Task: estimate the r2SCAN+rVV10 result for atomic N adsorbed on hydroxylated α-Al2O3(0001), with 15.3 bridging OH per nm² (0.73/nm² coverage) (remark: at best metastable, as a reacted form is lower in r2SCAN+rVV10).
Answer: shortest nonbonded distance from adsorbate N to surface O 2.96 Å

Task: estimate the r2SCAN+rVV10 result for N2O adsorbate on Si–CH3-functionalized α-cristobalite SiO2(101) (Si–CH3: 4.9 nm⁻²) (intact molecule, surface coverage 0.61 nm^-2) (remark: at best metastable, as a reacted form is lower in r2SCAN+rVV10).
Answer: shortest nonbonded distance from adsorbate N to surface O 2.99 Å, largest change in N-N bond length on adsorption -0.001 Å and largest change in N-O bond length on adsorption 0.000 Å

Q: What does r2SCAN+rVV10 give for NMe3 adsorbed on bare α-MoO3(010) (intact molecule, surface coverage 0.77 nm^-2) (remark: the gap nearly closes, so it's sensitive to the cell and method)?
A: The shortest nonbonded distance from adsorbate N to surface O is 2.80 Å and the largest change in C-N bond length on adsorption is -0.014 Å.

Q: What does r2SCAN+rVV10 give for N2/β-Si3N4(0001) with 6.0 OH and 6.0 NH per nm² (intact molecule, surface coverage 0.67 nm^-2) (remark: the surface is metastable, as it has a lower form)?
A: The shortest nonbonded distance from adsorbate N to surface O is 3.05 Å and the largest change in N-N bond length on adsorption is 0.000 Å.